Calculated properties

| Compound | Method | Work of separation [J/m²] | Shortest distance across [Å] | Interface dipole [eV] |
|---|---|---|---|---|
| ZnRh2O4(110) on AlInAs2(112) [zincblende (110)] | r2SCAN+rVV10 | 2.84 | 1.83 | -0.467 |